Calculations on an ordered alloy with Rh on 1 of 16 Ru sites in Ru in P63/mmc (neutral Ru15Rh cell of symmetry P-6m2, in tension along [0001], other stresses relaxed) with r2SCAN meta-GGA yield a [2-1-10] lateral strain at a longitudinal tensile strain of 10.9% of -1.9 %, a [2-1-10] lateral strain at a longitudinal tensile strain of 12.5% of -2.2 % and a [2-1-10] lateral strain at a longitudinal tensile strain of 15% of -2.7 %.